* RuNaO3 in Pnma, (120) face: r2SCAN specific surface energy 0.97 J m⁻²
* CaSi10N14 in P3m1, (11-20) surface: r2SCAN specific surface energy 2.14 J m⁻²
* NiS2 in Pnnm, (101) face: r2SCAN+rVV10 specific surface energy 0.65 J m⁻²
* Fe3CoAl4 in P4/mmm, (110) surface: r2SCAN specific surface energy 2.18 J m⁻²
* BeMnCaP2 in P4/nmm, (105) face: r2SCAN (remark: perhaps lowered by a distortion) specific surface energy 0.59 J m⁻²
* In6RhFe in Pmn21, (111) face: r2SCAN specific surface energy 0.76 J m⁻²
* BaIn2BiSb in P2/m, (111) surface: r2SCAN+rVV10 specific surface energy 0.44 J m⁻²
* MgSb2S4 in Pnma, (101) face: r2SCAN+rVV10 specific surface energy 0.45 J m⁻²
* ReTaBaNaO6 in F-43m, (100) face: r2SCAN specific surface energy 1.30 J m⁻²
* Hg2AuIrRh2Y2 in Pmmm, (101) face: r2SCAN+rVV10 specific surface energy 1.72 J m⁻²
* Fe9Hf2Th in R-3m, (10-11) face: r2SCAN specific surface energy 2.29 J m⁻²
* chalcopyrite ZnGeSb2, (213) face: r2SCAN (remark: may be polar) specific surface energy 0.65 J m⁻²
* Mo4NH2 in Pbam, (130) surface: r2SCAN specific surface energy 2.32 J m⁻²
* V2Mn2C3 in R-3m, (10-17) surface: PBEsol specific surface energy 1.90 J m⁻²
* Cs3AgO in Pm-3m, (210) surface: r2SCAN (remark: perhaps lowered by a distortion) specific surface energy 0.13 J m⁻²
* PrH3 in C2/m, (710) surface: PBEsol specific surface energy 0.82 J m⁻²